First-principles data

Ge (Fd-3m) with V on 0.781% of the Ge sites (3.4×10²⁰ cm⁻³), periodic array of neutral dopants, at the undoped r2SCAN lattice, no spin-orbit coupling, conduction band edge taken at L / LAK on r2SCAN geometries (remark: not checked against measurements) / average energy of the majority-spin V d-derived valence-band level, referenced to the valence band maximum: -0.66 eV / bottom of the majority-spin V d level in the valence band (above the valence band edge): -0.97 eV / majority-spin V d level top in the VB, measured from the VBM: -0.47 eV / V d level filling (majority spin, valence band): 100 % / share on V of the majority-spin V d level in the valence band: 47 %